Calculated properties

ferroelectric orthorhombic HfO2, C(O)–Si(Hf), charge +1, spin 1/2, on the O site with 4 Hf at a mean 2.18 Å, about C1 symmetry, nucleus: Hf with 7 O at 2.03 to 2.27 Å, 3.47 Å from the atom with the most spin
functional: HSE06
remark: the electron may be partly the host's own; the isotropic part lacks core polarization
Hf-177 isotropic HFCC: 14.7 MHz
axial part (A∥ − A_iso)/2 of the ¹⁷⁷Hf hyperfine tensor: 1.14 MHz